At the Boltzmann equation in r²SCAN+rVV10, with Mn's mass set to 130 level, CsMnBi (P4/nmm) (temperature: 300, mass of: Mn, mass: 130.0) shows a mean phonon Γ/ω at room temperature (r2SCAN BTE, atomic mass of one species altered) of 1.43 %, a wave-like tunneling fraction of the lattice thermal conductivity at room temperature from the Boltzmann transport equation in r2SCAN with the mass of one element altered of 2.19 %, a four-phonon contribution to the total scattering rate of heat-carrying phonons at room temperature with one element's mass modified (BTE, r2SCAN) of 11.0 % and a κ-weighted median phonon MFP at room temperature with mass substitution on one element (Boltzmann transport, r2SCAN meta-GGA) of 22.9 nm. According to Boltzmann equation in r²SCAN, with Ba's mass set to 40, Ba₂CrOsO₆ (Fm3̄m) (temperature: 300, mass of: Ba, mass: 40.0) has a mean phonon Γ/ω at room temperature (r2SCAN BTE, atomic mass of one species altered) of 1.20 %, a wave-like tunneling fraction of the lattice thermal conductivity at room temperature from the Boltzmann transport equation in r2SCAN with the mass of one element altered of 3.00 %, a four-phonon contribution to the total scattering rate of heat-carrying phonons at room temperature with one element's mass modified (BTE, r2SCAN) of 6.0 % and a κ-weighted median phonon MFP at room temperature with mass substitution on one element (Boltzmann transport, r2SCAN meta-GGA) of 32.3 nm. According to Boltzmann equation in r²SCAN+rVV10, with Au's mass set to 35, Cs6Rb2AuTl6In5 (R-3c) (temperature: 300, mass of: Au, mass: 35.0) has a mean phonon Γ/ω at room temperature (r2SCAN BTE, atomic mass of one species altered) of 18.22 %. At the Boltzmann equation in r²SCAN, with Mn's mass set to 28 level, MnGe₃O₈ (Cmmm) (temperature: 300, mass of: Mn, mass: 28.0) shows a mean phonon Γ/ω at room temperature (r2SCAN BTE, atomic mass of one species altered) of 0.84 %, a wave-like tunneling fraction of the lattice thermal conductivity at room temperature from the Boltzmann transport equation in r2SCAN with the mass of one element altered of 1.20 %, a four-phonon contribution to the total scattering rate of heat-carrying phonons at room temperature with one element's mass modified (BTE, r2SCAN) of 2.7 % and a κ-weighted median phonon MFP at room temperature with mass substitution on one element (Boltzmann transport, r2SCAN meta-GGA) of 75.6 nm. According to Boltzmann equation in r²SCAN, with Y's mass set to 157.2, GdYAl2O6 (Pmn21) (temperature: 300, mass of: Y, mass: 157.2) has a mean phonon Γ/ω at room temperature (r2SCAN BTE, atomic mass of one species altered) of 1.74 %, a wave-like tunneling fraction of the lattice thermal conductivity at room temperature from the Boltzmann transport equation in r2SCAN with the mass of one element altered of 6.43 %, a four-phonon contribution to the total scattering rate of heat-carrying phonons at room temperature with one element's mass modified (BTE, r2SCAN) of 4.4 % and a κ-weighted median phonon MFP at room temperature with mass substitution on one element (Boltzmann transport, r2SCAN meta-GGA) of 93.5 nm.